1. a-SiO2 with a surface OH coverage of 4.1 per nm², bis(cyclopentadienyl)ruthenium adsorbed, simulation cell cross-section 1.45 nm²: transition-state theory on ωB97M-V//r2SCAN+rVV10 (remark: not checked against measurements; one patch of a glass that a learned potential made; the slab has a lower form) k_B T² d ln k_des/dT for molecular desorption at 250 °C 0.93 eV, decadic logarithm of the molecular desorption rate constant in s⁻¹ at 150 °C 5.5, decadic logarithm of the molecular desorption rate constant in s⁻¹ at 250 °C 7.7, decadic logarithm of the molecular desorption rate constant in s⁻¹ at 350 °C 9.1, decadic logarithm of the molecular desorption rate constant in s⁻¹ at 450 °C 10.1